First-principles data

- zavaritskite (bismuth oxyfluoride): r2SCAN average Bader volume per Bi atom 17.8 Å3, average Bader volume per O atom 11.0 Å3, average Bader volume per F atom 14.7 Å3
- Mg7InGa5 [Imm2]: r2SCAN average Bader volume per Mg atom 9.8 Å3, average Bader volume per In atom 35.6 Å3, average Bader volume per Ga atom 32.1 Å3
- Mg2Ir3Si [R-3m]: r2SCAN average Bader volume per Mg atom 5.6 Å3, average Bader volume per Ir atom 23.8 Å3, average Bader volume per Si atom 10.3 Å3
- Sr2Pt3AgBi4 [P-4m2]: r²SCAN+rVV10 average Bader volume per Sr atom 20.7 Å3, average Bader volume per Pt atom 28.2 Å3, average Bader volume per Ag atom 22.2 Å3, average Bader volume per Bi atom 27.3 Å3
- Eu2Zn2As3 [C2/m]: r2SCAN average Bader volume per Eu atom 20.2 Å3, average Bader volume per Zn atom 15.3 Å3, average Bader volume per As atom 29.4 Å3
- Sc3Mg2Al [P4/mmm]: r2SCAN average Bader volume per Sc atom 16.1 Å3, average Bader volume per Mg atom 24.5 Å3, average Bader volume per Al atom 33.6 Å3
- C7H10NO6P [P-1]: r²SCAN+rVV10 average Bader volume per C atom 10.1 Å3, average Bader volume per H atom 3.6 Å3, average Bader volume per P atom 2.8 Å3, average Bader volume per O atom 16.5 Å3, average Bader volume per N atom 12.0 Å3
- Ag2WSe4 [I-42m]: r²SCAN+rVV10 average Bader volume per Ag atom 22.1 Å3, average Bader volume per W atom 16.1 Å3, average Bader volume per Se atom 31.5 Å3
- Rb2PdSnBr6 [Fm-3m]: r²SCAN+rVV10 average Bader volume per Rb atom 30.9 Å3, average Bader volume per Pd atom 16.9 Å3, average Bader volume per Sn atom 19.3 Å3, average Bader volume per Br atom 36.8 Å3
- Cr2RhTe6 [P-31m]: r²SCAN+rVV10 average Bader volume per Cr atom 12.0 Å3, average Bader volume per Rh atom 17.5 Å3, average Bader volume per Te atom 31.3 Å3
- Ca2ZnHfS5 [Cmc2_1]: r2SCAN average Bader volume per Ca atom 13.8 Å3, average Bader volume per Zn atom 12.4 Å3, average Bader volume per Hf atom 12.2 Å3, average Bader volume per S atom 28.1 Å3
- BaBi3 [C2/m]: r²SCAN+rVV10 average Bader volume per Ba atom 29.7 Å3, average Bader volume per Bi atom 39.7 Å3
- BaZn2GaP [I4mm]: r2SCAN average Bader volume per Ba atom 25.0 Å3, average Bader volume per Zn atom 17.1 Å3, average Bader volume per Ga atom 19.4 Å3, average Bader volume per P atom 25.8 Å3
- CeAgBr6 [P-1]: r²SCAN+rVV10 average Bader volume per Ag atom 18.4 Å3, average Bader volume per Ce atom 18.7 Å3, average Bader volume per Br atom 37.1 Å3
- Mg4Ni2GaAl [P-6m2]: r2SCAN average Bader volume per Mg atom 6.9 Å3, average Bader volume per Ni atom 32.7 Å3, average Bader volume per Ga atom 23.4 Å3, average Bader volume per Al atom 16.2 Å3
- InRuSbO6 [P4_2nm]: r2SCAN average Bader volume per In atom 11.2 Å3, average Bader volume per Ru atom 10.9 Å3, average Bader volume per Sb atom 9.4 Å3, average Bader volume per O atom 12.3 Å3